formula  space group  case  functional  remark  result
first transition state in the aqueous cleavage of the Si-O bond of Si(OH)3-OB(OH)3⁻ (a cluster model of borosilicate glass) by F⁻ with NH4⁺  -  3 further explicit waters, etchant at 1 mol/L, its parts already together, associative path; at this point: Si-F forms  ωB97M-V/SMD//B3LYP-D4  -  Si-O WBO (bond to leaving group) 0.75; IAO atomic charge at the Si centre 1.89 e; q_IAO(leaving O) -0.91 e; Si-F Wiberg bond order (forming bond) 0.27
hydroxylated alpha-Al₂O₃ (0001) carrying 15.3 × 10¹⁴ bridging OH/cm²  -  band of the rock of CH2 bonded to C and Ru (mixed with the bend of OH bonded to two Al; twist of CH2 bonded to C and Ru; the 3rd highest in wavenumber of 3 such; one mode per cell) at the reacting site after the step Ru(dmbd)(CO)3 → Ru(dmbd)(CO)2* + CO (dmbd = 2,3-dimethylbutadiene), simulation cell of 1.4 nm²  r²SCAN+rVV10  not checked against measurements; the product may have lower forms  absolute IR intensity A per cell (E-field perpendicular to the surface) 2.3 km/mol
amorphous oxide of In and Zn in the atomic ratio 5:1  -  O atom (bonded to 4 In; 2.99 Å from the defect) at interstitial H (charge -1; as H on metal; nearest metals In at 1.9 Å, In at 2.0 Å, In at 2.9 Å, Zn at 3.1 Å and Zn at 3.4 Å)  r2SCAN  not checked against measurements; a learned potential made the glass; usually not the lowest form at this charge; without the cell's charged background, about 0.2 eV higher per unit of positive charge; with the core hole its sign may differ  initial-state contribution to the O 1s binding energy shift from the average over O atoms in the defect-free film 0.24 eV; initial-state contribution to the O 1s binding energy shift, referenced to the same atom with no defect present 0.17 eV
interstitial oxygen near the interface between amorphous HfO₂ and the underlying amorphous InGa₃Zn₂O₈  -  0.3 Å into amorphous InGa₃Zn₂O₈ from interface 1, bonded to 1 O + 2 Zn at charge +1 and to 2 Hf + 2 Zn at charge -2  HISS  one site in one model; shallow levels aren't counted; includes a wider rearrangement of the stack  stable charge state at the VBM of amorphous InGa₃Zn₂O₈ 1 e; equilibrium charge state at EF = EC in a-InGa₃Zn₂O₈ -2 e
the gas-phase protolysis RhF6 + CH3C(O)OH → Rh(CH3C(O)O)F5 + HF  -  -  r²SCAN-D4//ωB97X-D3(BJ)  the same calculation in ωB97M-V missed its lab check on transition metals' reaction enthalpies  molar reaction enthalpy ΔrH at T = 298 K -39.8 kJ/mol
periclase (magnesium oxide)  -  Nb(Mg) center, charge 0, spin 3/2, about Oh symmetry, nucleus: O with 5 Mg at 2.02 to 2.12 Å and 1 Nb at 2.21 Å, 2.21 Å from the atom with the most spin, mean of 6 alike  r²SCAN on HSE06 geometries  in a test radical the isotropic part was over 25% off the all-electron value  isotropic hyperfine parameter a for ¹⁷O -3.43 MHz; anisotropic ¹⁷O hyperfine coupling constant b (A∥ = a + 2b) 1.95 MHz
the gas-phase dissociative ionization e⁻ + LaCl3(CO) → LaCl3⁺ + CO + 2 e⁻  -  -  ωB97M-V//ωB97X-D3(BJ)  not checked against measurements  thermodynamic threshold energy at 0 K 10.58 eV
amorphous In-Zn oxide (In:Zn = 1:1)  -  Zn atom (bonded to 5 O at 2.02 to 2.20 Å), defect-free, quenched sample 6  r2SCAN  such values missed their lab check; a learned potential made the glass  ⁶⁷Zn quadrupolar coupling constant C_Q 24.5 MHz; ηQ 0.37
a single Ni adatom on Cu(110) under 1.5% of biaxial tension  -  -  transition-state theory on PBEsol with r²SCAN+rVV10's prefactor  not checked against measurements; the adatom is metastable, as it's lower once it enters or rearranges the surface  Γ_hop per path in the easiest direction at 25 °C 2.4e+06 s⁻¹; Γ_hop per path in the easiest direction at 100 °C 3.9e+07 s⁻¹; Γ_hop per path in the easiest direction at 250 °C 9.5e+08 s⁻¹; Γ_hop per path in the easiest direction at 400 °C 5.6e+09 s⁻¹
a shorted capacitor of polar (Pca21) ZrO2 (001) between Ru(0001) electrodes  -  8 cation planes thick, hcp Ru strained to fit the film, abrupt single-domain model, polarization counted from cubic fluorite, polarized from bottom to top, with one O moved from the film's outermost layer into the electrode at the top interface, one per 80 Å², neutral cell, planes counted from the interface that the polarization points away from  r²SCAN+rVV10  not checked against measurements; the electrode is strained by up to 5.5%  Fermi-level density of states of cation layer 1 0.056 per eV per cation; Fermi-level density of states of cation layer 2 0.0034 per eV per cation; Fermi-level density of states of cation layer 3 0.00020 per eV per cation; Fermi-level density of states of cation layer 4 1.8e-05 per eV per cation; Fermi-level density of states of cation layer 5 4.9e-05 per eV per cation; Fermi-level density of states of cation layer 6 0.00057 per eV per cation
O-vacancy defect in an a-In-W-O film composition of In:W = 5:1 (atomic)  -  site mean, EF set to the CBM, μ = ½E(O₂)  DD-PBE0  a learned potential made the glass; not checked against measurements; single trapped electrons weren't searched, and may be lower in hybrids  formation energy in charge state +2 4.06 eV
baddeleyite-type hafnia  -  Mg(Hf)–Ti(Hf), charge -1, spin 1/2, about C1 symmetry, nucleus: Ti with 7 O at 1.78 to 2.40 Å, part of the defect, 4.2 Å from the atom with the most spin  PBEsol on HSE06 geometries  this charge is never the stable one  atomic spin population (Voronoi partitioning) -0.001 electrons
glassy As₂Se₃  -  reaction Se-Se + HF → Se-F + H-Se of one molecule with one Se-Se bond, single Se–Se bond (2.35 Å) chosen for a low TS energy, attacked Se with 1 Se and 1 As neighbours, leaving Se with 1 Se and 1 As neighbours at an angle of 92° to the bond  PBE0-D3(BJ) on r²SCAN+rVV10 geometries  barely checked against measurements; a learned potential made the glass; other bonds change too; probably about 0.2 eV too low, to judge by coupled cluster on molecules; the highest of 2 saddles; the attacked bond doesn't fully break; a higher saddle may lie on the way  transition-state energy relative to the gas-phase molecule and pristine glass 1.77 eV; activation energy relative to the molecule's lowest-energy state next to the bond 2.13 eV
V_O near the a-Al₂O₃/1L-MoS₂ interface  -  a-Al₂O₃ side of interface 1, d = 1.5 Å  HISS  one site in one model; one charge is only metastable; includes a wider rearrangement of the stack; a lower structure may be missing; the same calculation in HSE06 missed its lab check  (+2/+1) charge transition level above the VBM of monolayer MoS₂ 3.76 eV; (+2/0) charge transition level above the VBM of monolayer MoS₂ 3.12 eV
perovskite CaTiO3 with 1 Na for Ca and 1 Ta for Ti in 8 formula units  -  one quasi-random cell, stress-free, space group P1, pseudocubic axes a ≤ b ≤ c, single domain at 0 K and fixed strain  r²SCAN+rVV10 with PBEsol's Born charges and ε∞  this method missed its lab check; the perovskite cell's tilts and polarity may come from its cation order; the cell is polar, so this may be a frozen ferroelectric's response; its force constants are noisier than usual; r2SCAN+rVV10 overestimates undoped CaTiO3's permittivity  field-induced polarization at 1 MV/cm along b in the softer sense 15.32 μC/cm²; stored energy density U under an electric field of 1 MV/cm in the more polarizable sense along b 4.96 J/cm³
rutile TiO2  P42/mnm  Ga on Ti's site next to interstitial H, charge 0, atom: Ga with 6 O at 1.94 to 2.03 Å, part of the defect  r2SCAN  -  ground-state Bader charge of Ga 2.03 e